First-principles data

Crystal & Symmetry & Method & Result \\
\hline
orthorhombic CaYSi$_{2}$ & Amm2 & HSEsol & calculated band gap 0.0 eV \\
monoclinic BaSr$_{2}$CaTe$_{4}$ & P2/m & GGA-PBEsol & calculated smallest direct gap 1.450 eV \\
RbLiTl2BrCl3 & Pm & EV93 & calculated band gap 3.8 eV \\
rhombohedral ordered Cd$_{0.75}$Zn$_{0.25}$Se & R3m & LDA & V/N 26 A^3/atom \\